First-principles data

| Crystal | Space group | Theory | Eliashberg coupling constant λ | Partial λ of the lowest three phonon branches relative to λ_tot [%] | Superconducting critical temperature T_c [K] | Superconducting critical temperature T_c (anisotropic calculation) [K] | T_c^McMillan [K] | Tc (Allen-Dynes) [K] |
|---|---|---|---|---|---|---|---|---|
| Ba₄PtGa₃ | Pmm2 | r2SCAN | 1.10 | 26 | 5.1 | 5.2 | 5.1 | 5.5 |